Calculated properties

When S$_6$Sn$_2$Zr in R-3, no. 148 is calculated with rVV10, the average volume per atom is 23.8 Å3/atom.
When HfLa$_2$O$_6$Sr in R-3, no. 148 is calculated with PBEsol0, the theoretical bandgap energy is 6.12 eV.
When BaPbS$_4$Sr$_2$ in P2/m, no. 10 is calculated with r²SCAN (remark: doubtful), the average electron effective mass is 0.48 m_e.
We ran SevenNet-l3i5 (machine-learned potential) on Ag$_4$H$_5$Li in I4/m, no. 87 (remark: without LO-TO splitting) and found that its maximum zone-center phonon frequency (no LO-TO splitting) is 1216 cm-1.
We ran r²SCAN on AlAu$_6$Ta in P4/mmm, no. 123 (on the lattice of TaPt6Al) (remark: without LO-TO splitting) and found that its maximum zone-center phonon frequency (no LO-TO splitting) is 258 cm-1.
We ran GFN1-xTB (tight binding) on AlGa$_4$In$_2$N$_7$ in Imm2, no. 44 and found that its bulk elastic modulus is 93 GPa.
When MgLaAgSiGe in C2221 is calculated with OFR2, the electronic DOS in a window of about ±0.4 eV centered on the Fermi energy is 0.412 states/eV per atom and the ΔE$_{mix}$ vs. I-4m2 MgLaAgSi$_2$ and I-4m2 MgLaAgGe$_2$ is 1.345 meV per atom.
We ran LAK on PdNi2Ga in P4/mmm and found that its magnetization M is 0.25 μ_B/atom.
When Al$_6$As$_5$Sb in P3m1, no. 156 (+3% biaxial strain in the (0001) plane) is calculated with GGA-PBEsol, the strain energy is 18.57 meV per atom and the mean in-plane stress (negative in compression) is 4.003 GPa.
When AsB$_2$Ga$_2$P$_3$ in Pm, no. 6 is calculated with r2SCAN+SOC, the m$_h$* (harmonic average over directions) is 0.327 m_e.
When AlAsGa$_2$InSb$_3$ in Cm, no. 8 is calculated with r²SCAN, the density is 5.196 g/cm^3, the mean distance to the closest neighbouring atom is 2.581 Å, the lattice parameter a is 14.36 Å, the cell length b is 4.342 Å, the cell length c is 7.504 Å and the β (conventional cell) is 99.87 deg.
When Ca$_2$In$_2$Se$_5$ in P-3m1, no. 164 is calculated with DFT-LDA (remark: doubtful: the gap is so narrow that the bands may be crossed or inverted), the theoretical bandgap energy is 0.05 eV.
We ran GGA-PBEsol on Be$_2$Cd$_2$STe$_3$ in Pmm2, no. 25 and found that its lowest zone-center optical phonon frequency (negative if imaginary) is 27.95 cm-1.
When SSe$_2$TeZr$_2$ in P3m1, no. 156 is calculated with rVV10, the bulk elastic modulus is 33 GPa.
When MgZrCd in P4/nmm is calculated with GGA-PBEsol, the single-crystal elastic constant C33 is 86.87 GPa, the single-crystal elastic constant C44 is 53.59 GPa, the isotropically averaged Drude plasma energy is 4.464 eV, the unscreened plasma energy in the basal plane is 4.989 eV, the ħω_p,c is 3.163 eV and the direction-averaged ρλ is 14.46 10⁻¹⁶ Ω m².
We ran GGA-PBEsol on RbLiSeO4 in F-43m (remark: doubtful) and found that its m$_h$* (harmonic average over directions) is 2.273 m_e.
We ran DFT-LDA on ordered Cd$_{0.6}$Hg$_{0.4}$Te in R3m, no. 160 (remark: doubtful: it includes the strain energy of another functional's geometry) and found that its ΔE$_f$ is -0.25 eV/atom.
When Cd$_2$F$_6$Mg in P-31m, no. 162 is calculated with DD-RSH-CAM, the theoretical E$_g$ (direct) is 10.16 eV.
When O$_8$Sc$_4$Sn in C2/m, no. 12 is calculated with GGA-PBEsol, the theoretical E$_g$ (direct) is 3.577 eV.
We ran DFT-LDA on CoSc$_3$ in P6$_3$/mmc, no. 194 and found that its electronic DOS in a window of about ±0.2 eV centered on the Fermi energy is 1.474 states/eV per atom.
When ordered Ga$_{0.75}$Al$_{0.25}$P in P-4m2, no. 115 (-1.5% biaxial strain in the (001) plane) is calculated with DD-r2SCANH, the theoretical bandgap energy is 2.19 eV.
We ran GGA-PBEsol on RbAu3Se2 in P-3m1 and found that its lowest zone-center optical phonon frequency (negative if imaginary) is 36.11 cm-1.
We ran PET-OMat-S (machine-learned potential) on CoZr$_5$ in P4/mmm, no. 123 (+1.5% shear strain between [100] and [001]) (remark: without LO-TO splitting) and found that its maximum zone-center phonon frequency (no LO-TO splitting) is 189 cm-1.
When Al$_3$GaIn$_2$P$_6$ in P1, no. 1 is calculated with SCAN+rVV10, the theoretical bandgap energy is 1.86 eV.
When GdO$_2$Sc in R-3m, no. 166 is calculated with r²SCAN, the Voigt–Reuss–Hill shear modulus is 54.08 GPa, the E$_{VRH}$ is 140.9 GPa, the single-crystal elastic constant C11 is 173.6 GPa, the single-crystal elastic constant C12 is 67.25 GPa, the single-crystal elastic constant C13 is 89.76 GPa and the single-crystal elastic constant C33 is 262.9 GPa.
We ran MACE-MPA-0 (machine-learned potential) on Ba$_2$Bi$_2$OSr$_2$ in I4/mmm, no. 139 and found that its ΔE$_f$ is -1.40 eV/atom.
We ran DD-RSH-CAM+SOC on LuInO3 in P21/m (on the lattice of LuYO3) and found that its theoretical bandgap energy is 4.24 eV.
When As$_3$Ga$_2$In$_2$P in Fmm2, no. 42 is calculated with MACE-MPA-0 (machine-learned potential), the highest Gamma-point phonon wavenumber of the calculated cell is 316.5 cm-1.
When Al$_6$Sc$_2$Zr in P6/mmm, no. 191 is calculated with revTPSS, the electronic DOS in a window of about ±0.2 eV centered on the Fermi energy is 0.340 states/eV per atom.
When MgPb$_2$SSe$_2$ in P3m1, no. 156 is calculated with PET-OMat-S (machine-learned potential), the ΔE$_f$ is -0.76 eV/atom.
When half-Heusler AsIrTi is calculated with PET-OMAD-S (machine-learned potential), the lowest zone-center optical phonon frequency (negative if imaginary) is 189.5 cm-1.
We ran SCAN on InAsO3 in R3m and found that its m$_h$* (harmonic average over directions) is 2.166 m_e.